First-principles data

Within r2SCAN+rVV10, amorphous indium aluminum zirconium oxide (Al/(In+Al+Zr) = 0.3, Zr/(In+Al+Zr) = 0.13) (remark: a learned potential made the glass) is found to have a Cahill-Pohl minimum thermal conductivity at 300 K of 1.0 W/(m K), a Cahill-Pohl minimum thermal conductivity at high temperature of 1.2 W/(m K), a longitudinal speed of sound of 5.55 km/s and a transverse speed of sound of 2.82 km/s.
amorphous Zn29Sn28Zr22Al21 oxide was studied in r2SCAN+rVV10 (remark: a learned potential made the glass), where its Cahill-Pohl minimum thermal conductivity at 300 K equals 1.0 W/(m K), its Cahill-Pohl minimum thermal conductivity at high temperature equals 1.2 W/(m K), its longitudinal speed of sound equals 5.69 km/s and its transverse speed of sound equals 2.93 km/s.
Within r2SCAN+rVV10, amorphous Ge2TeSe (remark: a learned potential made the glass; its conductivities tend to be high) is found to have a Cahill-Pohl minimum thermal conductivity at 300 K of 0.34 W/(m K), a Cahill-Pohl minimum thermal conductivity at high temperature of 0.34 W/(m K), a longitudinal speed of sound of 2.70 km/s and a transverse speed of sound of 1.50 km/s.
Within r2SCAN+rVV10, amorphous hafnium silicon barium titanium oxide (Si/(Hf+Si+Ba+Ti) = 0.24, Ba/(Hf+Si+Ba+Ti) = 0.15, Ti/(Hf+Si+Ba+Ti) = 0.11) (remark: a learned potential made the glass) is found to have a Cahill-Pohl minimum thermal conductivity at 300 K of 0.81 W/(m K), a Cahill-Pohl minimum thermal conductivity at high temperature of 0.89 W/(m K), a longitudinal speed of sound of 4.50 km/s and a transverse speed of sound of 2.37 km/s.
amorphous hafnium yttrium aluminum titanium oxide (Y/(Hf+Y+Al+Ti) = 0.35, Al/(Hf+Y+Al+Ti) = 0.11, Ti/(Hf+Y+Al+Ti) = 0.06) was studied in r2SCAN+rVV10 (remark: a learned potential made the glass), where its Cahill-Pohl minimum thermal conductivity at 300 K equals 0.96 W/(m K), its Cahill-Pohl minimum thermal conductivity at high temperature equals 1.1 W/(m K), its longitudinal speed of sound equals 5.24 km/s and its transverse speed of sound equals 2.66 km/s.
Within r2SCAN+rVV10, amorphous silicon aluminum calcium oxide (Al/(Si+Al+Ca) = 0.31, Ca/(Si+Al+Ca) = 0.1) (remark: a learned potential made the glass) is found to have a Cahill-Pohl minimum thermal conductivity at 300 K of 1.0 W/(m K), a Cahill-Pohl minimum thermal conductivity at high temperature of 1.2 W/(m K), a longitudinal speed of sound of 5.74 km/s and a transverse speed of sound of 3.44 km/s.
amorphous tin silicon aluminum tungsten oxide (Si/(Sn+Si+Al+W) = 0.1, Al/(Sn+Si+Al+W) = 0.09, W/(Sn+Si+Al+W) = 0.07) was studied in r2SCAN+rVV10 (remark: a learned potential made the glass), where its Cahill-Pohl minimum thermal conductivity at 300 K equals 0.93 W/(m K), its Cahill-Pohl minimum thermal conductivity at high temperature equals 1.0 W/(m K), its longitudinal speed of sound equals 5.02 km/s and its transverse speed of sound equals 2.69 km/s.
Within r2SCAN+rVV10, amorphous indium tin zirconium oxide (Sn/(In+Sn+Zr) = 0.3, Zr/(In+Sn+Zr) = 0.23) (remark: a learned potential made the glass) is found to have a Cahill-Pohl minimum thermal conductivity at 300 K of 0.94 W/(m K), a Cahill-Pohl minimum thermal conductivity at high temperature of 1.1 W/(m K), a longitudinal speed of sound of 5.19 km/s and a transverse speed of sound of 2.62 km/s.
Within r2SCAN+rVV10, amorphous aluminum magnesium oxide (Mg/(Al+Mg) = 0.49) (remark: a learned potential made the glass) is found to have a Cahill-Pohl minimum thermal conductivity at 300 K of 1.4 W/(m K), a Cahill-Pohl minimum thermal conductivity at high temperature of 1.8 W/(m K), a longitudinal speed of sound of 7.63 km/s and a transverse speed of sound of 4.22 km/s.
amorphous Ta39Ti33Zr28 oxide was studied in r2SCAN+rVV10 (remark: a learned potential made the glass), where its Cahill-Pohl minimum thermal conductivity at 300 K equals 0.96 W/(m K), its Cahill-Pohl minimum thermal conductivity at high temperature equals 1.1 W/(m K), its longitudinal speed of sound equals 5.04 km/s and its transverse speed of sound equals 2.66 km/s.
Within r2SCAN+rVV10, amorphous titanium aluminum hafnium oxide (Al/(Ti+Al+Hf) = 0.3, Hf/(Ti+Al+Hf) = 0.2) (remark: a learned potential made the glass) is found to have a Cahill-Pohl minimum thermal conductivity at 300 K of 1.2 W/(m K), a Cahill-Pohl minimum thermal conductivity at high temperature of 1.4 W/(m K), a longitudinal speed of sound of 6.18 km/s and a transverse speed of sound of 3.31 km/s.
Within r2SCAN+rVV10, amorphous La55Al40Ta5 oxide (remark: a learned potential made the glass) is found to have a Cahill-Pohl minimum thermal conductivity at 300 K of 0.84 W/(m K), a Cahill-Pohl minimum thermal conductivity at high temperature of 0.93 W/(m K), a longitudinal speed of sound of 4.95 km/s and a transverse speed of sound of 2.51 km/s.